Relaxed structures from a DFT study of Au on Ga's site at the Ga core of the 30° Shockley partial in GaAs (F-43m)

They can include metastable forms and reference structures, such as a clean host or a free molecule. Learned potentials proposed many of the starting structures, and made any amorphous part.

The defect in the dipole's cell (As288AuGa287, charge -2), relaxed in r2SCAN:
576
Lattice="21.4436 -19.6645 0.9696 20.3312 19.6645 -0.8532 0 0 16.0337" pbc="T T T"
As 12.496 9.418 -0.375
Ga 28.722 10.219 -0.287
As 17.197 6.129 -0.19
As 24.154 6.113 -0.156
Ga 19.518 6.939 -0.155
Ga 26.461 6.927 -0.207
As 19.49 9.39 -0.167
As 26.427 9.38 -0.211
Ga 14.838 10.216 -0.228
Ga 21.805 10.203 -0.16
As 14.865 12.663 -0.207
Ga 24.113 13.473 -0.151
Ga 24.224 3.66 -0.103
As 21.806 12.657 -0.124
Ga 17.188 13.488 -0.125
As 24.138 15.928 -0.076
Ga 15.212 0.416 0.048
As 17.279 15.941 -0.029
Ga 19.594 16.769 -0.005
As 12.966 -0.454 0.138
Ga 26.845 -2.87 0.227
Ga 12.983 -2.916 0.285
As 31.664 -3.573 0.355
Ga 10.726 -6.306 0.47
Ga 31.636 -6.046 0.464
As 10.755 -3.896 0.474
As 8.39 -7.01 0.595
Ga 6.097 -2.902 0.719
Ga 34.055 -2.829 0.842
As 6.139 -0.427 0.86
Ga 3.899 0.44 0.969
As 41.229 -0.428 1.109
Ga 38.931 0.403 1.161
As 4.217 2.884 1.204
As 34.183 -0.37 1.288
Ga 6.577 3.691 1.264
As 6.636 6.148 1.364
Ga 34.491 3.755 1.522
As 34.52 6.198 1.547
Ga 8.981 6.941 1.549
Ga 11.335 10.269 1.604
As 11.426 2.812 1.678
As 32.193 2.988 1.677
As 13.69 6.133 1.713
Ga 29.907 6.994 1.677
As 29.887 9.435 1.697
As 9.581 -0.62 1.762
Ga 13.742 3.679 1.792
Ga 27.686 3.665 1.846
As 27.623 6.125 1.79
Ga 16.023 6.939 1.804
Ga 22.995 6.928 1.849
As 16.009 9.387 1.784
As 22.964 9.381 1.839
Ga 18.33 10.208 1.838
Ga 25.272 10.195 1.803
As 25.265 12.647 1.833
As 18.434 2.85 1.903
As 25.384 2.848 1.907
Ga 20.748 3.664 1.915
As 20.682 6.116 1.857
As 18.348 12.662 1.876
Ga 20.664 13.481 1.896
As 23.219 -0.425 2.043
As 30.053 -0.416 1.95
Ga 25.526 0.393 2.003
As 20.727 15.937 1.986
Ga 23.033 16.769 1.964
As 16.274 -0.416 2.109
Ga 11.763 0.4 2.072
Ga 18.575 0.403 2.063
As 18.731 -16.792 2.218
Ga 21.037 -15.963 2.182
As 21.032 -3.689 2.187
Ga 16.402 -2.869 2.212
Ga 23.346 -2.877 2.188
As 21.104 -13.505 2.253
Ga 16.494 -12.672 2.318
Ga 23.422 -12.686 2.26
As 16.497 -10.219 2.338
As 23.447 -10.229 2.286
Ga 18.805 -9.408 2.291
Ga 25.773 -9.413 2.325
As 18.782 -6.954 2.272
As 25.767 -6.957 2.297
Ga 21.095 -6.141 2.253
As 14.11 -3.704 2.304
As 28.055 -3.678 2.268
Ga 30.394 -2.836 2.285
Ga 14.15 -6.158 2.352
Ga 28.098 -6.133 2.361
Ga 9.555 -3.009 2.406
Ga 32.191 0.637 2.374
As 30.452 -10.25 2.473
Ga 11.872 -9.442 2.47
As 11.856 -6.998 2.496
As 32.8 -6.924 2.516
Ga 7.233 -6.204 2.614
Ga 35.151 -6.145 2.749
As 7.252 -3.758 2.667
Ga 7.492 0.417 2.746
As 35.202 -3.691 2.857
Ga 37.555 -2.901 2.945
As 2.836 -0.428 2.98
Ga 0.547 0.414 3.043
As 37.794 -0.441 3.157
Ga 35.503 0.35 3.257
As 7.794 2.83 3.256
As 35.616 2.85 3.473
Ga 10.167 3.593 3.603
As 10.163 6.077 3.587
Ga 33.375 6.989 3.57
As 12.496 9.409 3.64
Ga 31.089 3.834 3.691
As 31.048 6.254 3.683
Ga 12.495 6.938 3.692
Ga 28.734 10.221 3.721
As 28.844 2.85 3.84
As 14.926 2.853 3.84
As 17.196 6.11 3.821
Ga 26.467 6.938 3.799
As 19.496 9.383 3.842
As 26.431 9.392 3.797
Ga 14.834 10.217 3.771
Ga 21.811 10.202 3.849
As 14.853 12.674 3.8
As 21.918 2.848 3.93
Ga 17.257 3.662 3.89
Ga 24.223 3.662 3.905
As 24.16 6.117 3.852
Ga 19.516 6.93 3.855
As 21.825 12.658 3.884
Ga 17.183 13.484 3.882
Ga 24.134 13.481 3.857
As 24.194 15.941 3.931
Ga 22.061 0.397 4.037
Ga 28.925 0.363 3.976
As 17.244 15.939 3.982
Ga 19.567 16.766 4
As 19.764 -0.421 4.059
As 26.63 -0.429 4.051
Ga 15.054 0.41 4.083
As 22.183 -16.786 4.179
Ga 17.575 -15.972 4.24
Ga 24.508 -15.954 4.186
As 17.566 -3.692 4.213
As 24.529 -3.695 4.21
Ga 19.867 -2.873 4.179
Ga 26.857 -2.875 4.24
As 12.729 -0.435 4.195
As 17.635 -13.509 4.305
As 24.582 -13.499 4.268
Ga 19.944 -12.689 4.266
Ga 26.914 -12.682 4.328
As 19.96 -10.23 4.292
As 26.95 -10.222 4.344
Ga 22.277 -9.414 4.286
As 15.32 -6.965 4.34
As 22.261 -6.959 4.265
Ga 17.623 -6.144 4.277
Ga 24.585 -6.148 4.286
Ga 12.935 -2.883 4.298
As 13.043 -10.239 4.443
Ga 15.343 -9.415 4.354
As 29.301 -6.93 4.396
As 31.663 -3.583 4.385
Ga 29.288 -9.399 4.45
Ga 10.666 -6.141 4.487
Ga 31.641 -6.062 4.487
As 10.633 -3.661 4.499
As 8.381 -6.994 4.605
Ga 6.175 -2.903 4.722
As 6.417 -0.439 4.818
Ga 34.054 -2.858 4.854
Ga 4.088 0.414 4.942
Ga 32.26 0.637 4.861
As 41.152 -0.43 5.136
Ga 38.856 0.401 5.218
As 4.247 2.872 5.204
As 34.382 -0.44 5.297
Ga 6.593 3.679 5.258
As 6.645 6.14 5.361
Ga 34.513 3.739 5.498
As 32.228 2.966 5.643
As 34.529 6.186 5.551
Ga 8.986 6.937 5.552
Ga 11.333 10.264 5.617
As 11.383 2.787 5.71
As 13.677 6.113 5.728
Ga 29.903 6.996 5.713
As 29.886 9.436 5.716
Ga 13.722 3.653 5.809
Ga 27.677 3.669 5.828
As 27.617 6.129 5.798
Ga 16.015 6.925 5.804
As 16.006 9.375 5.778
Ga 18.329 10.202 5.841
Ga 25.269 10.19 5.814
As 30.244 -0.363 5.949
As 25.377 2.847 5.915
As 18.439 2.851 5.914
Ga 20.752 3.664 5.924
As 20.683 6.116 5.867
Ga 22.996 6.927 5.856
As 22.962 9.379 5.851
As 25.258 12.641 5.851
As 18.351 12.655 5.876
Ga 20.667 13.48 5.894
Ga 23.04 16.775 5.95
Ga 18.593 0.403 6.037
Ga 25.488 0.391 6.043
As 20.734 15.935 5.973
As 16.299 -0.422 6.056
As 23.191 -0.429 6.068
As 18.712 -16.795 6.232
Ga 21.025 -15.964 6.194
As 21.027 -3.692 6.195
Ga 16.403 -2.874 6.207
Ga 23.339 -2.88 6.189
As 21.096 -13.505 6.264
Ga 16.498 -12.674 6.325
Ga 23.415 -12.681 6.27
As 16.497 -10.222 6.35
As 23.446 -10.224 6.294
Ga 18.804 -9.41 6.301
Ga 25.774 -9.407 6.337
As 18.779 -6.956 6.284
As 25.773 -6.95 6.305
Ga 14.154 -6.162 6.346
Ga 21.091 -6.144 6.262
As 14.112 -3.709 6.283
As 28.076 -3.661 6.277
Ga 30.42 -2.801 6.324
Ga 11.621 0.388 6.269
Ga 11.87 -9.444 6.444
As 11.858 -7.002 6.437
Ga 28.108 -6.121 6.375
As 30.451 -10.255 6.482
As 32.793 -6.93 6.538
Ga 7.225 -6.215 6.635
Ga 9.521 -3.007 6.626
As 7.226 -3.774 6.718
Ga 35.142 -6.151 6.772
As 35.174 -3.698 6.866
As 2.87 -0.421 6.917
Ga 7.348 0.436 6.947
Ga 37.524 -2.894 6.967
Ga 0.573 0.412 7.002
As 37.699 -0.428 7.217
As 9.514 -0.613 7.255
As 7.755 2.854 7.286
Ga 35.392 0.421 7.379
As 35.595 2.889 7.496
Ga 10.145 3.609 7.626
As 10.153 6.085 7.6
Ga 33.368 6.99 7.572
As 12.495 9.407 7.65
Ga 31.094 3.712 7.688
As 31.068 6.172 7.68
Ga 12.488 6.941 7.701
Ga 28.72 10.221 7.73
As 14.947 2.853 7.848
As 28.817 2.871 7.839
As 17.196 6.129 7.831
Ga 26.459 6.927 7.811
As 26.426 9.381 7.807
Ga 14.839 10.201 7.766
As 14.868 12.643 7.791
Ga 29.015 0.421 7.927
As 21.914 2.844 7.941
Ga 17.262 3.681 7.896
Ga 24.223 3.66 7.916
As 24.152 6.113 7.863
Ga 19.517 6.938 7.863
As 19.489 9.39 7.853
Ga 21.804 10.203 7.859
As 21.805 12.657 7.897
Ga 17.186 13.485 7.877
Ga 24.112 13.473 7.867
As 24.139 15.928 7.945
As 26.701 -0.419 8.027
As 17.268 15.936 7.97
Ga 19.585 16.765 7.991
As 19.723 -0.421 8.077
Ga 15.212 0.416 8.066
Ga 22.028 0.391 8.057
As 22.189 -16.79 8.178
Ga 24.514 -15.959 8.184
As 17.553 -3.687 8.224
As 24.517 -3.692 8.207
Ga 19.86 -2.872 8.188
Ga 26.837 -2.872 8.232
As 12.966 -0.454 8.156
Ga 17.571 -15.973 8.26
As 17.632 -13.51 8.317
As 24.583 -13.504 8.267
Ga 19.94 -12.69 8.278
Ga 26.917 -12.695 8.33
As 19.96 -10.232 8.3
Ga 22.276 -9.415 8.295
As 22.26 -6.961 8.271
Ga 17.612 -6.142 8.287
Ga 24.581 -6.146 8.29
Ga 12.983 -2.915 8.303
As 13.022 -10.221 8.448
As 26.948 -10.232 8.351
Ga 15.331 -9.414 8.362
As 15.305 -6.961 8.351
As 29.294 -6.936 8.409
As 31.643 -3.582 8.415
Ga 29.283 -9.405 8.461
Ga 10.725 -6.305 8.488
Ga 31.632 -6.059 8.51
As 10.755 -3.895 8.494
As 8.389 -7.009 8.613
Ga 6.098 -2.902 8.739
Ga 34.038 -2.846 8.899
As 6.138 -0.427 8.877
Ga 3.897 0.438 8.986
As 41.215 -0.432 9.122
Ga 38.913 0.391 9.206
As 4.215 2.881 9.222
As 34.185 -0.397 9.349
Ga 6.575 3.688 9.281
As 6.633 6.144 9.382
Ga 34.487 3.74 9.537
As 34.519 6.187 9.556
Ga 8.979 6.938 9.566
Ga 11.328 10.277 9.624
As 11.425 2.813 9.696
As 32.193 2.964 9.7
As 13.688 6.135 9.734
Ga 29.908 6.992 9.688
As 29.888 9.434 9.71
As 9.581 -0.62 9.781
Ga 13.742 3.681 9.81
As 27.623 6.126 9.805
Ga 16.018 6.952 9.82
As 15.998 9.403 9.801
Ga 25.27 10.195 9.821
As 25.385 2.845 9.923
As 18.434 2.852 9.923
Ga 20.748 3.666 9.933
Ga 27.686 3.665 9.866
As 20.681 6.118 9.876
Ga 22.994 6.929 9.868
As 22.961 9.383 9.859
Ga 18.322 10.218 9.853
As 25.262 12.648 9.852
As 18.334 12.67 9.894
Ga 20.651 13.485 9.91
As 30.051 -0.438 9.974
Ga 25.527 0.389 10.023
As 20.707 15.94 9.998
Ga 23.018 16.768 9.978
As 16.275 -0.416 10.126
As 23.22 -0.426 10.059
Ga 11.763 0.401 10.09
Ga 18.576 0.405 10.081
As 18.724 -16.8 10.239
Ga 21.03 -15.969 10.199
As 21.033 -3.69 10.2
Ga 16.404 -2.868 10.229
Ga 23.347 -2.879 10.199
As 21.098 -13.511 10.271
Ga 16.491 -12.676 10.335
Ga 23.416 -12.693 10.277
As 23.439 -10.237 10.302
Ga 18.804 -9.41 10.307
Ga 25.763 -9.422 10.342
As 18.781 -6.956 10.287
As 25.749 -6.969 10.311
Ga 21.094 -6.143 10.268
As 14.112 -3.703 10.322
As 28.001 -3.693 10.266
Ga 30.327 -2.872 10.348
As 16.495 -10.222 10.353
Ga 14.151 -6.158 10.368
Ga 28.075 -6.145 10.382
Ga 9.553 -3.008 10.425
Ga 32.187 0.613 10.438
As 30.448 -10.256 10.494
Ga 11.872 -9.442 10.485
As 11.857 -6.998 10.513
As 32.8 -6.925 10.546
Ga 7.231 -6.203 10.632
Ga 35.159 -6.123 10.733
As 7.25 -3.758 10.687
As 35.182 -3.721 10.848
Ga 7.491 0.416 10.764
Ga 37.493 -2.926 10.937
As 2.829 -0.429 10.995
Ga 0.537 0.408 11.059
As 37.77 -0.46 11.184
As 7.793 2.83 11.274
Ga 35.486 0.359 11.354
As 35.624 2.868 11.486
Ga 10.167 3.596 11.621
As 10.163 6.079 11.605
Ga 33.377 6.987 11.582
Ga 31.087 3.84 11.702
As 31.048 6.259 11.693
Ga 12.492 6.948 11.71
As 12.494 9.418 11.658
Ga 28.735 10.22 11.736
As 17.191 6.123 11.839
Ga 26.468 6.939 11.815
As 26.432 9.392 11.814
Ga 14.825 10.25 11.791
As 14.831 12.703 11.82
As 21.92 2.847 11.946
As 28.845 2.849 11.855
As 14.926 2.855 11.858
Ga 17.255 3.671 11.907
Ga 24.226 3.661 11.922
As 24.161 6.116 11.869
Ga 19.513 6.938 11.872
As 19.488 9.391 11.859
Ga 21.805 10.207 11.866
As 21.814 12.663 11.901
Ga 17.16 13.502 11.9
Ga 24.126 13.482 11.874
As 24.181 15.942 11.948
Ga 28.934 0.362 11.996
As 17.209 15.953 11.997
Ga 19.534 16.764 12.013
As 19.766 -0.422 12.075
As 26.636 -0.431 12.068
Ga 15.055 0.412 12.1
Ga 22.064 0.395 12.054
As 22.176 -16.793 12.196
Ga 24.5 -15.961 12.203
As 17.571 -3.691 12.23
As 24.515 -3.697 12.227
Ga 19.874 -2.873 12.196
As 12.73 -0.433 12.212
Ga 17.573 -15.958 12.258
As 17.639 -13.499 12.322
As 24.573 -13.508 12.284
Ga 19.945 -12.683 12.284
Ga 26.903 -12.693 12.344
As 19.96 -10.226 12.309
Ga 22.276 -9.413 12.303
As 22.257 -6.96 12.282
Ga 17.625 -6.143 12.294
Ga 24.579 -6.15 12.303
Ga 12.936 -2.882 12.314
Ga 26.839 -2.881 12.258
As 26.933 -10.239 12.36
Ga 15.344 -9.413 12.369
As 15.322 -6.963 12.356
As 29.271 -6.96 12.407
As 31.584 -3.603 12.355
As 13.045 -10.24 12.456
Ga 29.264 -9.415 12.467
Ga 10.667 -6.142 12.504
Ga 31.587 -6.035 12.486
As 10.634 -3.661 12.516
As 8.382 -6.995 12.621
Ga 6.165 -2.903 12.739
As 6.414 -0.439 12.834
Au 33.926 -2.871 12.858
Ga 32.309 0.653 12.925
Ga 4.084 0.413 12.957
As 41.147 -0.432 13.154
Ga 38.848 0.392 13.235
As 4.245 2.871 13.219
Ga 6.591 3.68 13.275
As 34.387 -0.419 13.365
As 6.645 6.14 13.377
Ga 34.513 3.749 13.511
As 34.531 6.196 13.567
Ga 8.986 6.943 13.569
Ga 11.331 10.299 13.627
As 11.383 2.79 13.727
As 32.219 2.996 13.66
As 13.677 6.119 13.745
Ga 29.905 6.998 13.726
As 29.887 9.438 13.731
Ga 13.722 3.658 13.827
Ga 27.68 3.669 13.842
As 27.619 6.129 13.814
Ga 16.011 6.943 13.825
As 15.996 9.397 13.802
Ga 25.269 10.191 13.83
As 25.379 2.845 13.932
As 18.439 2.853 13.928
Ga 20.752 3.666 13.939
As 20.683 6.117 13.881
Ga 22.996 6.928 13.872
As 22.96 9.381 13.865
Ga 18.321 10.213 13.86
As 25.256 12.642 13.865
As 18.339 12.666 13.894
Ga 20.656 13.485 13.914
As 30.259 -0.363 13.959
As 20.714 15.941 13.99
Ga 23.026 16.775 13.968
As 16.3 -0.421 14.073
As 23.194 -0.429 14.086
Ga 18.594 0.404 14.053
Ga 25.491 0.389 14.058
As 18.708 -16.796 14.246
Ga 21.018 -15.965 14.21
As 21.031 -3.691 14.216
Ga 16.406 -2.873 14.223
Ga 23.344 -2.88 14.213
As 21.096 -13.506 14.281
Ga 16.498 -12.665 14.341
Ga 23.413 -12.682 14.287
As 23.442 -10.226 14.312
Ga 18.807 -9.405 14.319
As 18.781 -6.953 14.303
As 25.765 -6.953 14.324
Ga 21.093 -6.143 14.282
As 14.114 -3.708 14.299
As 28.045 -3.661 14.3
Ga 30.395 -2.816 14.28
Ga 11.622 0.39 14.285
As 16.499 -10.214 14.367
Ga 25.769 -9.41 14.353
Ga 14.156 -6.162 14.362
Ga 28.096 -6.12 14.381
As 30.454 -10.25 14.495
Ga 11.873 -9.446 14.46
As 11.861 -7.003 14.453
As 32.798 -6.899 14.529
Ga 7.225 -6.216 14.65
Ga 9.52 -3.007 14.641
As 7.224 -3.775 14.732
Ga 35.144 -6.078 14.809
As 35.188 -3.654 14.891
As 2.87 -0.421 14.934
Ga 37.499 -2.9 15.016
Ga 0.575 0.412 15.013
Ga 7.346 0.437 14.963
As 37.696 -0.421 15.241
As 9.514 -0.613 15.27
Ga 35.401 0.492 15.343
As 7.755 2.856 15.302
As 35.608 2.939 15.523
Ga 10.145 3.612 15.643
As 10.154 6.089 15.616
Ga 33.37 6.994 15.589
Ga 31.088 3.731 15.695
As 31.066 6.186 15.701
Ga 12.489 6.949 15.717
Ga 29.017 0.419 15.915
As 14.947 2.853 15.863
As 28.818 2.872 15.855
Ga 17.263 3.681 15.91
As 26.703 -0.417 16.047
As 21.915 2.844 15.957
As 19.723 -0.421 16.093
Ga 22.028 0.392 16.073
As 22.189 -16.789 16.193
Ga 24.514 -15.958 16.199
As 17.554 -3.686 16.242
As 24.523 -3.689 16.24
Ga 19.86 -2.871 16.206
Ga 17.584 -15.951 16.274
As 17.64 -13.493 16.332
As 24.585 -13.502 16.284
Ga 19.947 -12.68 16.294
Ga 26.919 -12.691 16.345
As 19.965 -10.224 16.318
Ga 22.28 -9.41 16.314
As 22.265 -6.956 16.292
Ga 17.613 -6.14 16.305
Ga 24.586 -6.142 16.311
As 26.951 -10.229 16.366
Ga 15.332 -9.411 16.38
As 15.306 -6.958 16.369
As 29.298 -6.928 16.416
As 13.023 -10.219 16.467
Ga 29.286 -9.398 16.47
